{"compound": "(10-10)-oriented MoW9Ta2 surface", "space_group": "P-3m1, no. 164", "system": "7.8-Å-thick slab", "method": "hybrid DFT (HSE06)", "work function φ [eV]": 4.26}
{"compound": "SnSi4Ge4C", "space_group": "P1, no. 1", "method": "GFN1-xTB (tight binding)", "volume per atom [Å³ per atom]": 20.7}